DFT results

* TiV3O6 in R3: SevenNet-l3i5 (machine-learned potential) G_VRH 35.71 GPa, modulus of elasticity (Hill average) 99.83 GPa, frequency of the highest optical mode at Γ in the computed cell 536.2 cm-1, mixing energy relative to V2O3 and Ti2O3 in the R-3c structure -43.16 meV/atom, polycrystalline Poisson's ratio ν (Hill average) 0.398, longitudinal wave velocity of the polycrystalline aggregate 6.771 km/s
* wurtzite BP in P63mc: WC theoretical largest energy gap near the Fermi level 0.913 eV, theoretical ε(lowest unoccupied) − ε(highest occupied) 0.913 eV; vs measured: BP (zinc blende, F-43m): band gap 2.0 eV
* Nb6AlGa in Pm-3, neutral Nb antisite on the Ga site (NbGa), cell size N_atoms = 32: DFT (r2SCAN) N(E) within ~0.4 eV of E_F 1.072 states/eV per atom
* Ba2Sr2O3 in Cmm2: PBE0 (remark: doubtful: it includes the strain energy of another functional's geometry) mixing energy relative to Ba4O3 and Sr4O3 in the P-43m structure 11.18 meV/atom